First-principles data

[r2SCAN+rVV10] ScF3(100) surface at its five-coordinated site, top Sc atom (originally bonded to 5 F) carrying 2 Me2amd (the surface has 2 F fewer; Me2amd = N,N'-dimethylacetamidinate), A = 1.62 nm² per surface cell (remark: a state may be metastable; crowded by its periodic images): net Bader charge on the Sc atom = 2.25 e, summed ligand Bader charge = -1.20 e, outward displacement Δz of the scandium atom = 0.42 Å, minimum Sc-surface bond length = 2.05 Å, residual coordination number of the Sc atom to the surface = 5
[r2SCAN] ZnInGaO4 (space group R3m), Sc on Zn's site: net atomic charge of Sc from Bader analysis, defect charge state +1 = 2.06 e